DFT results

crystal	symmetry	theory	lowest optical phonon at the zone centre (negative if imaginary) [cm⁻¹]
Ag₂ZnTiTe₄	No. 82	SevenNet-l3i5 (machine-learned potential)	23.59
GaZn₂Ge	No. 160	DFT-PBEsol	104.2